DFT results

Formula, Case, Theory, Remark, Gallium-71 quadrupolar coupling C_Q [MHz]
a-InGaZnO₄ at a low density of 5.53 g/cm³, "Ga atom (bonded to 4 O; 3.61 Å from the defect) at an O vacancy (charge +2; the missing O was bonded to 3 In and 1 Ga; nearest metals Ga at 2.1 Å, In at 2.3 Å, In at 2.6 Å, In at 2.6 Å and Ga at 3.3 Å)", LAK on r2SCAN geometries, "such values missed their lab check; a learned potential made the glass; includes a lasting rearrangement of the glass; the sign means little, as η is near 1", -27.8